First-principles data

| Compound | System | Theory | Nb-N distance (bond that the reaction breaks) [Å] | Nb-N Mayer bond order (bond that the reaction breaks) | Al-C distance (bond that the reaction breaks) [Å] | Al-C Mayer bond order (bond that the reaction breaks) | Nb-C distance (bond that the reaction forms) [Å] | Nb-C Mayer bond order (bond that the reaction forms) |
|---|---|---|---|---|---|---|---|---|
| intermediate of the gas-phase ligand exchange Nb(N(CH3)2)5 + Al(CH3)3 → Nb(N(CH3)2)4(CH3) + Al(N(CH3)2)(CH3)2 | singlet, with both the old and the new bonds, off the path | ωB97X-D3(BJ) | 2.32 | 0.43 | 2.06 | 0.71 | 2.64 | 0.48 |